{"formula": "FeS", "sg": "P-6m2, hexagonal", "case": "at a pressure of 6 GPa", "xc": "GGA-PBEsol", "remark": "not the ground state", "M_orb for the most magnetic atomic species [μB]": 0.040}
{"formula": "CoPt3", "sg": "Cmmm, orthorhombic", "xc": "GGA-PBEsol", "M_orb for the most magnetic atomic species [μB]": 0.068, "Poisson's ratio (Voigt–Reuss–Hill average)": 0.321, "polycrystalline longitudinal sound velocity [km s⁻¹]": 4.683, "shear sound speed (polycrystalline) [km s⁻¹]": 2.402, "θD from the mean sound velocity [K]": 331.6}
{"formula": "MnRhNiAl", "sg": "Pmmm, orthorhombic", "case": "at the lattice parameters of MnRhNiGa", "xc": "LDA", "M_orb for the most magnetic atomic species [μB]": 0.019}
{"formula": "CoCu2", "sg": "P-3m1, trigonal", "xc": "LDA", "M_orb for the most magnetic atomic species [μB]": 0.074}